{"formula": "Cd2CuGaS4", "sg": "I-4, no. 82", "xc": "DFT-r2SCAN", "magnetic moment [μB/atom]": 0.0}